Computed values

CaAlSiN3 (CASN) (Cc) | PBEsol, at 300 K with vibrations | mean atomic volume at T = 300 K from the PBEsol functional with lattice vibrations 11.80 A^3/atom
FeMo2O6 (P-421m) | r2SCAN+U | magnetization M 0.00 μB/atom